Calculated properties

According to HSE06 on r2SCAN geometries, an O atom (bonded to 1 In and 1 Ga at 1.80 to 2.00 Å) in low-density a-InGaZnO4 (ρ = 5.53 g/cm³) (quenched structure 6, no defects) (remark: such values missed their lab check; a learned potential made the glass) has a nuclear quadrupole coupling constant C_Q of ¹⁷O of 5.11 MHz.
According to r2SCAN-D4//PBE0-D3(BJ), the gas-phase reaction GaMe2(NiPr2) → GaHMe2 + iPrN=CMe2 (remark: not checked against measurements) has a ΔH(298 K) of reaction of 110.4 kJ/mol.
At the harmonic transition-state theory on r2SCAN+rVV10//rev-vdW-DF2 level, Co(CH2CHCH2)(CO)2(a) → Co(CH2CHCH2)(CO)(a) + CO(a), CoAl(110), Al/Co termination (remark: the same calculation in rev-vdW-DF2 missed its lab check on barriers; the energy of spin polarization is rev-vdW-DF2's; may be too high, as its change with spin is borrowed; an earlier saddle may be higher; the slab's lower magnetic state isn't used) shows a log10 of the forward rate constant in s⁻¹ at 200 °C of 9.9, a log10 of the forward rate constant in s⁻¹ at 300 °C of 10.5, a log10 of the forward rate constant in s⁻¹ at 400 °C of 10.9 and a log10 of the reverse rate constant in s⁻¹ at 300 °C, per site at unit coverages of 8.0.
According to RPBE-D3//r2SCAN+rVV10, SiH3(NiPr2) on the fully Si–OH terminated 4H-SiC(0001) surface (associative (non-dissociative) adsorption at 1.02 nm⁻²) (remark: not checked against measurements; an idealized termination) has an energy of adsorption, negative when adsorption is favorable of -0.51 eV.
At the rev-vdW-DF2 level, the reaction SiH2Cl2* → SiH2Cl* + Cl* on Si-terminated C54-TiSi2(111) precovered with 10.3 Cl per nm² (cell cross-section 1.36 nm^2) (remark: this method missed its lab check on clean surfaces' barriers; the layer has a lower arrangement that the search missed; the surface itself rearranges; counts from the reactant's rearranged layer; may include a further rebuilding of the surface; only an estimate, as no saddle converged; it binds differently on the clean surface; the clean surface's value is doubtful) shows a TS energy shift, covered minus clean surface, gas-referenced of 3.07 eV.
At the transition-state theory on r2SCAN+rVV10 level, the reaction OH* + MeSO3H → O3SMe* + H2O (surface group's replacement) on hydroxylated bixbyite In2O3(111) with 3.4 bridging OH/nm² (periodic surface cell, 1.78 nm²) (remark: not checked against measurements; a barrierless path may exist; a higher saddle may lie on the way; a lower path may exist; the product isn't quite the equation's; the products lie above the transition state; the saddle covers only a later part of the step) shows a lg(k/s⁻¹), path start → TS, at 100 °C of 11.3, a lg(k/s⁻¹), path start → TS, at 200 °C of 11.6, a lg(k/s⁻¹), path start → TS, at 300 °C of 11.9 and a lg(k/s⁻¹), path start → TS, at 400 °C of 12.0.
According to rev-vdW-DF2//r2SCAN+rVV10, the reaction WCl5 → WCl4* + Cl* (dissociative adsorption) on pristine Ir(111) surface (periodic surface cell, 1.02 nm²) (remark: not checked against measurements) has a reactant adsorption energy (negative if bound) of -3.22 eV and a reaction energy from separated reactants to product of -3.31 eV.
According to PBEsol, ZrO2:Sc (6.25 cat%) in the monoclinic P21/c phase with compensating V_O on 1.56% of sites (in-plane lattice fixed to the polar phase's (111) plane at 0% biaxial strain, most stable orientation of this phase, one Zr30Sc2O63 special quasirandom structure) (remark: not checked against measurements; the monoclinic phase is strongly distorted) has a calculated band-gap energy (counting any defect levels) of 3.74 eV.
At the r2SCAN + T-matrix and Boltzmann transport level, a Te_C center in cubic diamond (C) (q = +2, n_def = 1 × 10²⁰ cm⁻³, no scattering by free carriers) (remark: this method missed its lab check on dopants that give free carriers) shows an average phonon-defect relaxation rate 1/τ at 4 THz, mass mismatch only of 7.7 ns⁻¹, an average phonon-defect relaxation rate 1/τ at 6 THz, mass mismatch only of 170 ns⁻¹, an average phonon-defect relaxation rate 1/τ at 8 THz, mass mismatch only of 810 ns⁻¹, an average phonon-defect relaxation rate 1/τ at 12 THz, mass mismatch only of 98 ns⁻¹, an average phonon-defect relaxation rate 1/τ at 16 THz, mass mismatch only of 59 ns⁻¹ and an average phonon-defect relaxation rate 1/τ at 24 THz, mass mismatch only of 76 ns⁻¹.
At the transition-state theory on optB88-vdW//r2SCAN+rVV10 level, the reaction BuSH → C4H9S* + H* (by C-H scission; BuSH = butanethiol) on clean ruthenium (10-10) surface (in-plane cell area 0.92 nm², pressure of the gas 10 Pa) (remark: r2SCAN+rVV10 missed its lab check on sticking probabilities; its electronic state is in doubt; r2SCAN+rVV10's magnetism here may be an artefact; with estimated vibrations) shows a log10 of the first-order rate constant for reaction of the adsorbed species, in s⁻¹, at 250 °C of 6.7.
At the transition-state theory on optB88-vdW//r2SCAN+rVV10 level, the reaction Ru(cymene)(chd·H)* + H2 → RuH(cymene)(chd·H)* + H* (with that H on an atom that held the fragment) on methylated amorphous SiO2 (a model of SiOCH), with 2.8 Si-CH3 and 1.4 OH per nm², carrying the product of O-H* + Ru(cymene)(chd) → O-Ru(cymene)(chd·H)* (in-plane cell area 1.45 nm², pressure of the gas 10 Pa) (remark: not checked against measurements; a lower path may exist; one patch of a glass that a learned potential made; the slab may have a lower form; with estimated vibrations) shows a log10 of the first-order rate constant for reaction of the adsorbed species, in s⁻¹, at 250 °C of 1.2.
According to r2SCAN, a N_Ga center in wurtzite GaN (P63mc) (charge +1, C3v symmetry, local vibrational mode: the 3rd highest of 5, mostly of atoms other than the defect's N, in a phonon gap) (remark: its lab check passed, but had no case like this) has a mode frequency (harmonic) of 464 cm^-1.
At the r2SCAN+rVV10//rev-vdW-DF2 level, the reaction Pt(acac)2(g) + 3 SiH2I2(g) → PtSi(s) + 2 CH3C(O)CHCCH2(g) + 2 SiI2(g) + H2(g) + 2 H2O(g) + 2 HI(g) (acac: acetylacetonate) (remark: this method missed its lab check, putting depositions too far uphill) shows an electronic contribution to the reaction energy of 5.52 eV, a free energy of reaction, ΔGr, at 200 °C and a partial pressure of 1 bar for each gas of 1.36 eV, a free energy of reaction, ΔGr, at 300 °C and a partial pressure of 1 bar for each gas of 0.56 eV and a free energy of reaction, ΔGr, at 400 °C and a partial pressure of 1 bar for each gas of -0.24 eV.
According to a collision-limit estimate on r2SCAN-D4//PBE0-D3(BJ), the gas-phase reaction BeI2 → BeI + I (remark: not checked against measurements) has a log10 k∞ (s⁻¹), upper bound, 200 °C of -24.7, a log10 k∞ (s⁻¹), upper bound, 300 °C of -17.6 and a log10 k∞ (s⁻¹), upper bound, 400 °C of -12.6.
According to r2SCAN+rVV10, initially bare GaAs(110), after adsorbing 4.4 HF per nm² (1.35 nm² cell) (remark: this method missed its lab check on level shifts) has a vacuum-referenced VBM of the slab's upper half of -6.22 eV and a lowest unoccupied state in the upper half of the slab, referenced to the vacuum level of -4.65 eV.
At the HSE06 level, F_O in amorphous In-Ga-Zn-O (In:Ga:Zn = 1:1:4) (n-type limit (EF at the CBM), ½F2 and ½O2 reservoirs, O site with pre-defect bonds to Zn of 1.94, 1.99, 2.01 and 2.02 Å) (remark: a learned potential made the glass; not checked against measurements; one site in one model; may include the glass's own relaxation; in a larger cell the conduction band may take its electrons) shows a defect formation energy E^f[X^q] for q = -1 of 0.73 eV.
According to vdW-DF2, HfCp2Cl2 adsorbed on bare Cu(111) (associative (non-dissociative) adsorption at 1.14 nm⁻²) (remark: the same calculation in r2SCAN+rVV10 missed its lab check) has an energy of adsorption, negative when adsorption is favorable of -0.64 eV.
At the scalar-relativistic Hartree-Fock level, a neutral He atom interacting with a neutral Nb atom in vacuum (classical trajectories on the repulsive branch of the lowest potential curve found, at the stated c.m. energy) (remark: not checked against measurements) shows a transport cross-section σtr at E = 100 eV of 1.66 Å², a transport cross-section σtr at E = 300 eV of 0.819 Å², a transport cross-section σtr at E = 1000 eV of 0.321 Å² and a transport cross-section σtr at E = 3000 eV of 0.110 Å².
At the r2SCAN on PBEsol geometries level, Fe_Mo at the 1/2⟨111⟩ screw dislocation in Mo (Im-3m) (b = 1/2⟨111⟩, ξ ∥ ⟨111⟩, defect repeated periodically every 8.1 Å along the line) (remark: this method missed its lab check in other metals) shows a binding energy to the dislocation (positive = attractive) of 0.40 eV.
According to harmonic transition-state theory on r2SCAN+rVV10//rev-vdW-DF2, SiH2Cl2(ads) → SiH2Cl(ads) + Cl(ads) on Ni-terminated δ-Ni2Si(100) (axes b < a < c) (remark: the same calculation in rev-vdW-DF2 missed its lab check on barriers; it probably has a faster way to split) has a log10 of the forward rate constant in s⁻¹ at 200 °C of 5.9, a log10 of the forward rate constant in s⁻¹ at 300 °C of 7.1, a log10 of the forward rate constant in s⁻¹ at 400 °C of 8.0, a log10 of the reverse rate constant in s⁻¹ at 300 °C, per site at unit coverages of 1.7 and a log10 of the reactive sticking coefficient at 300 °C of 0.0.
At the ωB97M-V//ωB97X-D3(BJ) level, the gas-phase dissociation AlO(OH)⁺ → AlO + OH⁺ (remark: not checked against measurements) shows a reaction energy for dissociation at 0 K of 8.15 eV.
At the rev-vdW-DF2 level, Al(N,N'-diisopropylacetamidinato)(C2H5) on Al/Ni-terminated NiAl(110) (iPr-amd: N,N'-diisopropylacetamidinate) (remark: this method missed its lab check) shows a formation energy w.r.t. Al(s) + CH4(g) + NH3(g) + H2(g) of 5.40 eV.
According to scalar-relativistic ωB97M-V, an isolated pair of neutral Pd and Xe atoms (lowest electronic state found, relative to the separate atoms) (remark: not checked against measurements) has an interaction energy at a separation of 1.4 Å of 47.32 eV, an interaction energy at a separation of 1.5 Å of 30.58 eV, an interaction energy at a separation of 1.6 Å of 19.65 eV, an interaction energy at a separation of 1.8 Å of 7.707 eV, an interaction energy at a separation of 2 Å of 2.584 eV and an interaction energy at a separation of 2.2 Å of 0.525 eV.
According to ωB97M-V/SMD//B3LYP-D4 with no outer waters, aqueous [Cu(C7H6N2)(OH)] (linear, singlet, ligand bound by 1 ring N, protonated at ring N; ligand, in any protonation state: benzimidazole) has a net atomic charge of copper from intrinsic atomic orbitals of 0.67 e, an intrinsic atomic orbital charge on the benzimidazole ligand of 0.15 e, an OH ligand charge (IAO) of -0.82 e and a most positive H atomic charge (IAO) of 0.376 e.
According to r2SCAN+rVV10 on rescaled rev-vdW-DF2 geometries, substitutional Sn at a top-layer Si site of the Si-terminated tetragonal MoSi2(112) surface (remark: the same calculation in rev-vdW-DF2 missed its lab check on pure metals) has a formation energy of substitutional Sn on the Si site (relative to bulk solid α-Sn and Si) of -0.39 eV and an E_seg (vs. equivalent site 4.4 Å deep, negative when this site is preferred) of -2.28 eV.
According to LAK on r2SCAN geometries, an O atom (bonded to 1 In and 2 Ga; 3.54 Å from the defect) at an O vacancy (charge 0; the missing O was bonded to 2 In and 1 Ga; nearest metals In at 1.8 Å, In at 2.3 Å, Ga at 3.0 Å, Ga at 3.1 Å and Ga at 3.3 Å) in In-Ga-O in the amorphous phase (In:Ga at. ratio 1:1) (remark: such values missed their lab check; a learned potential made the glass) has a nuclear quadrupole coupling constant C_Q of ¹⁷O of 5.63 MHz.
At the r2SCAN level, a V_Si center in YSi (Cmcm) (remark: not checked against measurements; a lower path may exist; uses lower magnetic states in which it wasn't relaxed) shows a saddle-point volume minus initial-state volume for a jump along b of 20.4 Å3, a ν0 (Vineyard), b-axis hop of 22 THz and a magnitude of the imaginary frequency at the saddle point along b of 1.4 THz.
At the r2SCAN+rVV10 level, an NbOI2-type monolayer of NbOBr2 (at +2% biaxial strain, uniform polarization reversal at fixed lattice, s is the path length over all atoms) (remark: not checked against measurements) shows a polar displacement of the metals along the metal-oxygen chain axis at s = 0.06 Å of 0.17 Å, a polar displacement of the metals along the metal-oxygen chain axis at s = 0.12 Å of 0.14 Å, a polar displacement of the metals along the metal-oxygen chain axis at s = 0.2 Å of 0.09 Å, a polar displacement of the metals along the metal-oxygen chain axis at s = 0.29 Å of 0.02 Å and a polar displacement of the metals along the metal-oxygen chain axis at s = 0.38 Å of 0.00 Å.
According to PBE0-D3(BJ)//ωB97X-D3(BJ), the gas-phase dissociative ionization e⁻ + FeBr(CO)3 → Fe(CO)3 + Br⁺ + 2 e⁻ (remark: not checked against measurements; a ground state's spin is unsure) has a thermochemical reaction threshold ΔE(0 K) of 14.75 eV.
According to r2SCAN+rVV10, Cl2 adsorbed on a free monolayer of MoS2 (coverage 0.72 per nm², intact) has a shortest adsorbate-surface Cl(ads)···S(surf) contact (non-bonded) of 2.79 angstrom and a largest change in chlorine-chlorine bond length on adsorption of 0.044 angstrom.
According to r2SCAN+rVV10, perovskite CaTiO3 with 1 Al for Ti and 1 F for O in 8 formula units (lowest arrangement found, stress-free, space group P1) (remark: not checked against measurements) has an effective CN of Ti atoms of 5.9, a greatest distance of any Ti atom from its ideal site of 0.19 angstrom, a mean bond distance around Al of 1.905 angstrom, a minimum bond length around Al of 1.869 angstrom, an effective CN of Al atoms of 6 and a greatest distance of any Al atom from its ideal site of 0.06 angstrom.
At the PBE0-D3(BJ)//ωB97X-D3(BJ) level, the dissociative attachment process e + NO3 → O⁻ + NO2 in the gas phase (parent molecule: the neutral radical of the nitrato ligand) (remark: not checked against measurements) shows a thermochemical reaction threshold ΔE(0 K) of 0.85 eV.